Calculated properties

compound, space group, system, theory, calculated band gap [eV], expt.
orthorhombic RhPtAl2 intermetallic, #47, -, HSE06 hybrid DFT, 0.0, -
hexagonal RbCsSc2Se4 (rubidium cesium scandium selenide), #187, -, DFT (PBEsol), 1.2, -
trigonal ZrPdTe4 (zirconium palladium telluride), #164, -, HSE06 hybrid DFT, 0.0, -
rhombohedral CaSeTe3Zn3, #160, -1.6% equibiaxial strain in (0001), HSE06 hybrid DFT, 2.3, -
hexagonal Ge2Pd6Si, #189, -, r2SCAN meta-GGA, 0.0, -
tetragonal iron diarsenide, #140, -, HSE06 hybrid DFT, 0.0, FeAs2 (Pnnm): band gap = 0.22 eV (298 K)
trigonal calcium chloride, #164, -, DD-RSH-CAM, 8.7, "CaCl2 (Pnnm): band gap = 10.5 eV (single crystal, XPS and quantum yield)"
wurtsalt N2ZnZr, -, -, HSEsol, 3.2, -
tetragonal AuCuAl2Se4 (gold copper aluminum selenide), #82, -, SCAN+rVV10, 1.0, -
orthorhombic Ca2ZrO4 (calcium zirconium oxide), #55, -, HSE06 hybrid DFT, 5.5, -
Mo3SSe3Te2, P3m1, on the lattice of Zr3SSe3Te2, HSE12s, 0.0, -
tetragonal RuSn2 intermetallic, #140, +0.8% equibiaxial strain in (100), r2SCAN meta-GGA, 0.0, -
MgZn2S2Te, Imm2, -, HSE06 hybrid DFT, 2.1, -
orthorhombic ordered W0.5Mo0.5Rh, #47, -, LAK, 0.0, -
KAgTiF6, P312, -, HSE06 hybrid DFT, 4.9, -
trigonal Al3PSb2, #156, -, GW (G₀W₀@r2SCAN), 1.0, -